Calculated properties

freestanding ZrO2 membrane with (001) faces and 6 cation layers, derived from the polar oIII polymorph (Pca2_1), hafnium substituted for zirconium in the surface cation layer on the negative polar side, 1 per 53 Å² (1×2) cell, each cell with 2 OH⁻ added on the positive side and 2 H⁺ on the negative, polar axis along c; r2SCAN+rVV10 (remark: not checked against measurements); solution energy (taking up monoclinic HfO2 and giving off monoclinic ZrO2): 0.059 eV per Hf
wurtzite AlN, H(i)–Sc(Al), net spin moment: 0 μB for charge +1, 1 μB for charge 0, metastable defect configuration for charge +1; HISS (remark: one charge is never the lowest (negative U); one vibration describes it poorly; such values missed their lab check); Huang Rhys factor (charge +1, from the geometry of charge 0): 20; effective phonon energy (charge +1, along the +1/0 configuration coordinate): 217 meV; Huang Rhys factor (charge 0, from the geometry of charge +1): 27; effective phonon energy (charge 0, along the +1/0 configuration coordinate): 51 meV; emission width at 0 K (electron capture at charge +1): 0.44 eV
Mn_1 on monolayer MoSe2; r2SCAN+rVV10 (remark: this method missed its lab check on metal adatoms); adsorption energy from the free atom (negative if bound): -0.880 eV
Ir in Fm-3m, sulfur atoms randomly occupying iridium lattice sites, mean over directions with stationary atoms, 12.0 defects for every 100 sites of the host lattice; LDA + Kubo-Greenwood on PBEsol geometries (remark: many defects may have changed form on relaxing; not fully relaxed); residual resistivity: 54.2 μΩ cm; residual resistivity per defect concentration: 4.5 μΩ cm per % of sites
the aqueous oxidation of the Si-Si bond of Si(SiH3)(OH)2-SiH3 (a cluster model of silicon) by H2O2, 6 further explicit waters, etchant at 1 mol/L, an alternative to the lowest path found, multistep oxidation; PBE0-D3(BJ)/SMD//B3LYP-D4 (remark: this method missed its lab check); Gibbs energy barrier at 25 °C (largest rise from the reactants or any minimum reached first): 80.9 kJ/mol
α-cristobalite SiO2(101) surface with 4.9 single silanol groups/nm², reaction O-ZnMe* + NH3 → O-Zn(NH2)* + CH4 (co-reactant's ligand exchange; following O-H* + ZnMe2 → O-ZnMe* + CH4; the grafted Zn is bonded to one O of the surface), cell area 1.63 nm²; rev-vdW-DF2//r2SCAN+rVV10 (remark: not checked against measurements); adsorption energy before reaction (negative if bound): -0.82 eV; reaction energy (from the separated reactants to the separated products): -0.26 eV; reaction energy (from the separated reactants to the separated products, at the best site found): -0.55 eV; reaction energy (from the separated reactants to the adsorbed products, before desorption): -0.33 eV; desorption energy of the gaseous product: 0.07 eV
4H-SiC(11-20) with an adlayer of H, reaction Al(CH3)3(g) + H* → Al(CH3)2* + CH4(g) (exchange with a surface group; the two bonds swap partners) at a surface Si atom, cell area 1.07 nm²; r2SCAN+rVV10 (remark: its k-points omit Γ, so the gap may be too wide); calculated gap of the thin slab with its surface states (before the step): 3.95 eV; calculated gap of the thin slab with its surface states (at the transition state): 3.55 eV; calculated gap of the thin slab with its surface states (after the step, with any gaseous product gone): 3.45 eV
tetragonal SrTiO3 in I4/mcm, Mo on Ti's site, charge -1, spin 3/2, about C4h symmetry, nucleus: Ti with 6 O at 1.88 to 1.99 Å, 3.9 Å from the atom with the most spin, mean of 6 alike; DD-PBE0 on HSE06 geometries (remark: hardly checked against measurements for such a metal; some of the distortion may be the host's own; the orbital term is left out, and may be large); axial ⁴⁷Ti hyperfine coupling b (A∥ = a + 2b): -0.26 MHz
wurtzite GaN in P63mc, Fe on Ga's site next to Li on Ga's site, charge 0, spin 5/2, about C1 symmetry, nucleus: Ga with 4 N at 1.93 to 1.95 Å, 4.51 Å from the atom with the most spin; r2SCAN on HSE06 geometries (remark: the ground state is unsure; may be spin-contaminated; the isotropic part lacks core polarization; in a test radical the isotropic part was over 25% off the all-electron value); isotropic ⁶⁹Ga hyperfine coupling a: -21.0 MHz; axial ⁶⁹Ga hyperfine coupling b (A∥ = a + 2b): 0.35 MHz
monoclinic HfO2, Zr(Hf)–W(Hf), q = +1, S = 1/2, approximately C1 symmetry; DD-PBE0 on HSE06 geometries; net spin on all the Hf atoms: 0.03 electrons; net spin on all the O atoms: 0.21 electrons; net spin on all the W atoms: 0.76 electrons; net spin on all the Zr atoms: 0.00 electrons
4H-SiC slab with SiO2-covered polar surfaces, C atom (bonded to 3 Si at 1.77 to 1.78 Å; 2.1 Å from the defect's centre; 5.9 Å into the 4H-SiC from the interface at the C face (000-1) of 4H-SiC) at a Si vacancy (charge -3; spin moment 1 μB; 3.8 Å into the 4H-SiC from the interface at the C face (000-1) of 4H-SiC) in a stack; HSE06 ΔSCF (remark: atoms' shifts narrowly missed their lab check; one small model of the interface; the mean of any spin-split line); core-level C 1s binding-energy shift (relative to the same atom without the defect): -3.14 eV
rocksalt PbSe, K(i), growth conditions chosen to minimise the dopant's formation energy, K chemical potential -1.45 eV referenced to the element; r2SCAN+rVV10 with HSE06 band edges (remark: a lower state may be missing; the guest may have taken a host atom's site; not checked against measurements); formation energy with Fermi level at valence band top (charge +1): 1.58 eV; formation energy with Fermi level in mid gap: 1.94 eV
clean Ru(0001), one impact of a neutral 5 eV Cl atom, normal incidence, impact parameter 0.77 Å to a topmost Ru and 1.30 Å to a second Ru 2.0 Å below the top, T = 0 K; RPBE on r2SCAN geometries (remark: not checked against measurements; one trajectory, not a mean); lasting energy change (of the relaxed slab holding the Cl and whatever left it, at rest, over the untouched slab and the free projectile): -3.32 eV
gaseous i-C3F7CN, name: heptafluoroisobutyronitrile; binary-encounter-Bethe (BEB) theory on G0W0 levels//ωB97X-D3(BJ) (remark: not checked against measurements); total electron-impact ionization cross section at 200 eV: 13.6 Å²; total electron-impact ionization cross section at 500 eV: 9.00 Å²; total electron-impact ionization cross section at 1000 eV: 5.75 Å²
beta-Ga2O3, C(O)–C(O), charge +1, spin 1/2, on the O site with 3 Ga at a mean 1.91 Å and the O site with 3 Ga at a mean 1.91 Å, about Ci symmetry, nucleus: O with 3 Ga at 1.83 to 1.95 Å, 2.72 Å from the atom with the most spin, mean of 2 alike; PBEsol on HSE06 geometries; isotropic ¹⁷O hyperfine coupling a: -6.29 MHz; axial ¹⁷O hyperfine coupling b (A∥ = a + 2b): -3.45 MHz; quadrupole coupling eQVzz/h of ¹⁷O: 5.10 MHz; net spin on the atom (in its Voronoi cell): 0.022 electrons
Ga-Zn-O in the amorphous phase (Ga:Zn at. ratio 1:2), O atom (bonded to 1 Ga and 2 Zn at 1.88 to 1.94 Å), quenched, defect-free, sample ID 7; HSE06 on r2SCAN geometries (remark: such values missed their lab check; a learned potential made the glass; the sign means little, as η is near 1); quadrupole coupling C_Q of ¹⁷O: 3.31 MHz
added oxygen atom in amorphous MoN, before zero-point correction, for one supercell, atom in its lowest-energy position 2.11 Å, 2.12 Å, 2.12 Å and 2.15 Å from four nearby Mo atoms; PBEsol on rescaled r2SCAN geometries (remark: not checked against measurements; a most stable site has a host atom moved to another place, and a lower one may have been missed; a learned potential made the glass); solution energy at the most stable site (per atom, from triplet O2 gas): -3.14 eV
cleavage of Hf-O in Hf(OH)3-OTi(OH)3 (cluster model for doped/mixed HfO2) by HCl, in water, 3 extra explicit H2O, [etchant] = 1 M (pre-associated), not the lowest path found, metal first coordinates the incoming group; LC-ωPBE-D3(BJ)/SMD//B3LYP-D4 (remark: this method missed its lab check; the metal has fewer neighbors than in many solids, so may react far more easily than its film; the metal may hold too few waters; ωB97M-V's barriers on metals are below measured ones; forms with a further bridge, which can be much lower, were left out); Gibbs energy barrier at 25 °C (largest rise from the reactants or any minimum reached first): 72.2 kJ/mol
Ga-Zn-O in the amorphous phase (Ga:Zn at. ratio 1:1), O atom (bonded to 2 Ga and 1 Zn at 1.81 to 1.97 Å), quenched, defect-free, sample ID 5; HSE06 on r2SCAN geometries (remark: such values missed their lab check; a learned potential made the glass); quadrupole coupling C_Q of ¹⁷O: 4.12 MHz
amorphous-phase MgAl2O4, one N2 molecule, at one cell's bottleneck, in a ring of 3 Al, 3 Mg and 6 O atoms, centred 1.55 Å from the nearest atom of the undisturbed glass, closest contact N to Mg 2.11 Å; r2SCAN on r2SCAN+rVV10 geometries (remark: not checked against measurements; a learned potential made the glass; bonds of the glass change; a lower path may be missing); barrier to permeation (highest point of the easiest path through the glass, relative to the free gas): 4.08 eV; barrier to diffusion (highest point of the easiest path through the glass, relative to the lowest site): 2.83 eV
single rhodium atom on the (0001) face of zirconium; RPBE (remark: the same calculation in r2SCAN+rVV10 missed its lab check on barriers; the adatom is metastable, as it's lower once it enters or rearranges the surface; the program warned about an electronic state; the slab's magnetism may be an artefact); hopping diffusion barrier in the easiest direction: 0.351 eV
alpha-Al2O3 in R-3c, Mg on Al's site next to Zn on Al's site, charge +1, spin 3/2, about C1 symmetry, nucleus: O with 3 Al at 1.88 to 2.05 Å, 6.18 Å from the atom with the most spin; hybrid DFT (HSE06); net p spin on the atom (in its PAW sphere): 0.557 electrons
In-Ga-Zn oxide (amorphous, 5:1:6 metal atomic ratio), Zn atom (bonded to 4 O at 1.92 to 1.99 Å), quenched, defect-free, sample ID 5; HSE06 on r2SCAN geometries (remark: such values missed their lab check; a learned potential made the glass); quadrupole coupling C_Q of ⁶⁷Zn: 20.8 MHz
P substituting for Si at the coincidence interface of tetragonal MoSi2(110) with Ti-terminated TiN(111), on the most loosely packed Si site, 0.71 nm²/solute, 4:9 matched surface cells, rotated 0.1°, TiN strained by 0.9%/0.6%; DFT (r2SCAN) (remark: not checked against measurements; an idealized interface, with no sites tried inside the TiN); segregation energy from a substitutional site in bulk MoSi2 (negative if bound): -0.16 eV
In-Zn-O in the amorphous phase (In:Zn at. ratio 2:1), O atom (bonded to 2 In and 1 Zn; 2.87 Å from the defect) at an O vacancy holding two H (charge +2; as one H on metal and a hydroxyl; the missing O was bonded to 4 In; nearest metals In at 1.9 Å, In at 2.4 Å, In at 2.5 Å, In at 2.9 Å and Zn at 3.5 Å); HSE06 on r2SCAN geometries (remark: such values missed their lab check; a learned potential made the glass); quadrupole coupling C_Q of ¹⁷O: 5.48 MHz
hexagonal La2O3 in P-3m1, Zn(La), charge 0, spin 1/2, about Cs symmetry, nucleus: La with 7 O at 2.31 to 2.70 Å, 2.7 Å from the atom with the most spin; PBEsol on HSE06 geometries (remark: a lower, rearranged state exists; the isotropic part lacks core polarization); isotropic ¹³⁹La hyperfine coupling a: -20.9 MHz; axial ¹³⁹La hyperfine coupling b (A∥ = a + 2b): 20.9 MHz
reaction Ta(CH3OH)N* → TaN* + CH3OH* on N-terminated ε-TaN(10-11); rev-vdW-DF2; Ta-O distance in the transition state (breaking bond): 3.25 Å; magnitude of the transition state's imaginary frequency (rigid slab): 114 cm-1; net Bader charge on the adsorbate in the transition state: -0.51 e; zero-point correction to the forward barrier: -0.04 eV
solid In2(C5H10N)2(Me)4 (C5H10N has SMILES [NH-]C1CCCC1), molecular crystal, space group P21, hypothetical packing copied from the Al analogue; rev-vdW-DF2 (remark: this method missed its lab check on differences between like compounds; melting and decomposition are ignored; this method overstates metal-organics' vapor pressures, on average over tenfold; the real compound may be bridged, and far less volatile; this functional's sublimation energies depend on the pseudopotentials); log10 of the vapor pressure in Pa (25 °C): -2.3; log10 of the vapor pressure in Pa (50 °C): -0.6; log10 of the vapor pressure in Pa (100 °C): 2.0; log10 of the vapor pressure in Pa (150 °C): 4.0; sublimation temperature at a vapor pressure of 1 Torr: 375 K
aqueous cleavage of the Si-H bond of SiF3-H by OH⁻ with N(CH3)4⁺, with 3 extra water molecules treated explicitly, 1 mol L⁻¹ preassembled etchant, via an associative pathway; ωB97M-V/SMD//B3LYP-D4 (remark: this method missed its lab check; another path, with a much lower barrier, may be taken instead); Gibbs energy barrier at 25 °C (largest rise from the reactants or any minimum reached first): 101.0 kJ/mol; log10 of the Eyring rate per bond in s⁻¹ (25 °C, 1 mol/L of preassociated etchant): -4.9
polar orthorhombic (Pca21) Hf0.5Zr0.5O2 with Al on 12.5% of the cation sites and Mo on 6.25% of the cation sites, all stresses relaxed to zero, one SQS model Hf13Zr13Al4Mo2O64, homogeneous (not domain-wall) switching with polar and spacer layers swapped; DFT (r2SCAN) (remark: not checked against measurements; another path to the same state is lower); switching barrier: 5.3 meV per formula unit
HfN in Fm-3m, P trapped at a vacancy of N, P next to 6 Hf; DFT (r2SCAN) (remark: rough, from a coarse k-mesh); relaxation volume: 12.0 Å³
reaction Al(dmap)(CH3)* → Al(dmap)* + CH3* on Al/Cu-terminated θ-CuAl2(101), dmap: 1-dimethylamino-2-propoxide; rev-vdW-DF2 (remark: this method missed its lab check); activation barrier from the adsorbed reactant: 0.95 eV